Calculated properties

The (010) face of hafnium chromium nitride Hf2CrN3 (Immm) (8.9 Å thick film) was studied in HSE12s (remark: doubtful: it includes the strain energy of another functional's geometry), where its γ_surf equals 1.23 J/m2. The (110) surface of NbMo8 (I4/mmm) (20.0 Å film) was studied in GGA-PBEsol, where its γ_surf equals 3.16 J/m2. Within EAM (force field), the (110) face of Ta-Co compound TaCo (Cmcm) (8.5 Å thick film) is found to have a γ_surf of 2.13 J/m2. Within vdW-DF3-opt1, the (10-10) surface of Au2Cu (P-62m) (6.5 Å film) (remark: doubtful: it includes the strain energy of another functional's geometry) is found to have a γ_surf of 1.32 J/m2. The (10-10) face of niobium cobalt germanide Nb2Co3Ge (P6_3/mmc) (4.2 Å thick film) was studied in PET-OMat-S (machine-learned potential), where its γ_surf equals 2.52 J/m2. Within PET-OMAD-S (machine-learned potential), the (110) face of Ti-Ir-Cu-Al compound TiIrCuAl (F-43m) (6.4 Å thick film) is found to have a γ_surf of 1.84 J/m2. Within r²SCAN, the (110) face of Nb-Ru compound Nb4Ru (C2/m) (12.7 Å thick film) is found to have a γ_surf of 2.68 J/m2. Within LDA, the (11-20) face of cesium rubidium lanthanum oxide CsRbLa2O4 (P-6m2) (7.4 Å thick film) (remark: doubtful: it includes the strain energy of another functional's geometry) is found to have a γ_surf of 0.77 J/m2. Within r²SCAN+D3(BJ)-ATM, the (110) face of Nb-Ru-Cu compound NbRuCu (I4mm) (6.8 Å thick film) is found to have a γ_surf of 2.39 J/m2. The (100) face of hafnium zirconium niobium silicide HfZrNb2Si2 (I4mm) (7.6 Å thick film) was studied in LDA (remark: doubtful: it includes the strain energy of another functional's geometry), where its γ_surf equals 2.72 J/m2. The (110) face of Ta-Ni-Ga compound TaNi2Ga (Fm-3m) (4.2 Å thick film) was studied in r²SCAN+rVV10, where its γ_surf equals 2.31 J/m2. Within GGA-PBEsol, the (110) surface of CoPd3 (P4/mmm) (5.7 Å film) is found to have a γ_surf of 2.08 J/m2. The (10-10) face of cesium potassium sodium telluride CsKNa2Te2 (P-3m1) (13.9 Å thick film) was studied in HSE12 (remark: doubtful: it includes the strain energy of another functional's geometry), where its γ_surf equals 0.48 J/m2. The (110) face of Fe-Co-Pd compound Fe2CoPd3 (P4/mmm) (11.2 Å thick film) was studied in SevenNet-l3i5 (machine-learned potential), where its γ_surf equals 1.89 J/m2. The (10-10) face of La-Sc-Ni-Ga compound LaScNi2Ga2 (P-3m1) (3.7 Å thick film) was studied in SOGGA (remark: doubtful: it includes the strain energy of another functional's geometry), where its γ_surf equals 1.79 J/m2. The (10-10) face of strontium calcium telluride SrCa2Te3 (P-3m1) (11.8 Å thick film) was studied in GGA-PBEsol, where its γ_surf equals 0.93 J/m2. Within GGA-PBEsol, the (10-10) surface of Mo2CrRuN4 (P-3m1) (12.2 Å film) (remark: doubtful: the reference from which the result counts may be unsound) is found to have a γ_surf of 1.84 J/m2. The (11-20) face of strontium palladium phosphide SrPdP (P6_3/mmc) (8.2 Å thick film) was studied in TM (remark: doubtful: it includes the strain energy of another functional's geometry), where its γ_surf equals 1.22 J/m2. Within r²SCAN+SOC, the (101) surface of La5Ga4Al (P4/mmm) (3.6 Å film) (remark: doubtful: it includes the strain energy of another functional's geometry) is found to have a γ_surf of 1.10 J/m2. The (110) face of Zr-Ti-Zn compound Zr5TiZn4 (P4/mmm) (6.9 Å thick film) was studied in HSE (remark: doubtful: it includes the strain energy of another functional's geometry), where its γ_surf equals 1.79 J/m2. The (100) face of Y-Fe compound Y5Fe2 (C2/c) (7.7 Å thick film) was studied in r²SCAN, where its γ_surf equals 1.10 J/m2. The (010) face of Sr-La-Au compound SrLaAu3 (Cmcm) (14.3 Å thick film) was studied in GGA-PBEsol, where its γ_surf equals 0.77 J/m2. Within r²SCAN, the (100) surface of CaAuBi2 (I4/mmm) (9.4 Å film) is found to have a γ_surf of 0.43 J/m2. The (010) surface of eta-AuSn4 (Ccce) (17.6 Å film) was studied in r²SCAN, where its γ_surf equals 0.46 J/m2. The (11-20) face of FeCN2 (P6_3/mmc) (6.1 Å thick film) was studied in r²SCAN (remark: not the ground state; doubtful), where its γ_surf equals 0.57 J/m2. The (101) face of LaRhAsF (P4/nmm) (7.3 Å thick film) was studied in GGA-PBEsol, where its γ_surf equals 1.22 J/m2. Within r²SCAN, the (001) surface of Ge3Te4 (C2/m) (12.4 Å film) is found to have a γ_surf of 0.11 J/m2. The (010) surface of MgZnSe2 (Pmc21) (7.1 Å film) was studied in PET-MAD-S 1.6 (machine-learned potential), where its γ_surf equals 0.51 J/m2. Within HSE, the (100) face of CoSb2-type RhP2 (15.8 Å thick film) (remark: doubtful: it includes the strain energy of another functional's geometry) is found to have a γ_surf of 1.29 J/m2. Within r²SCAN, the (010) surface of orthorhombic CoSe2 (Pnnm) (17.2 Å film) is found to have a γ_surf of 0.36 J/m2. Within GGA-PBEsol, the (010) face of calcium rhodium boride CaRh2B2 (Fddd) (4.6 Å thick film) is found to have a γ_surf of 1.83 J/m2. The (111) surface of CuSn2 (Fm-3m) (18.5 Å film) was studied in r²SCAN, where its γ_surf equals 0.49 J/m2.